{"formula": "vacancy-ordered double perovskite Rb₂PdBr₆(110) surface", "case": "d_slab = 3.6 Å", "xc": "PBEsol", "electron affinity [eV]": 5.14}
{"formula": "Y₂Se₃ (yttrium selenide)", "sg": "R-3c, #167", "case": "(10-11)-oriented surface, d_slab = 11.7 Å", "xc": "PBEsol", "electron affinity [eV]": 3.71}
{"formula": "BaZrO₃ (barium zirconium oxide)", "sg": "R-3c, #167", "case": "(11-20)-oriented surface, d_slab = 11.8 Å", "xc": "HISS", "electron affinity [eV]": 1.61}
{"formula": "Ga3As2Sb", "sg": "P31m", "case": "(10-10) surface, 6.2 Å film", "xc": "rSCAN", "electron affinity [eV]": 4.57}
{"formula": "Pb₃S₂I₂(001) surface", "sg": "C2/m, #12", "case": "d_slab = 16.2 Å", "xc": "WC", "electron affinity [eV]": 4.00}
{"formula": "Li2CaAg2As2", "sg": "R-3m", "case": "(10-11) surface, 7.5 Å film", "xc": "HSE06", "electron affinity [eV]": 2.91}
{"formula": "NaLuSe₂ (sodium lutetium selenide)", "sg": "R-3m, #166", "case": "(11-20)-oriented surface, d_slab = 6.0 Å", "xc": "LDA", "electron affinity [eV]": 3.44}
{"formula": "Sn₂S₃Se", "sg": "P-1, #2", "case": "free-standing 2D crystal, 1-layer slab", "xc": "r²SCAN+D3(BJ)", "electron affinity [eV]": 5.21}
{"formula": "SrZnAsF", "case": "(100) film, about 8 Å thick", "xc": "AM05", "electron affinity [eV]": 1.95}
{"formula": "SmNbO4", "sg": "C2/c", "case": "(010) surface, 5.5 Å film", "xc": "MVS", "electron affinity [eV]": 6.06}
{"formula": "InCdTiCl₆ (indium cadmium titanium chloride)", "sg": "P312, #149", "case": "(11-20)-oriented surface, d_slab = 6.6 Å", "xc": "PBEsol", "electron affinity [eV]": 4.16}
{"formula": "BaAlSnH (barium aluminum tin hydride)", "case": "(11-20) thin film, around 11 Å in thickness, indices relative to the ordered structure's axes, outermost H exchanged for I", "xc": "HISS", "electron affinity [eV]": 3.71}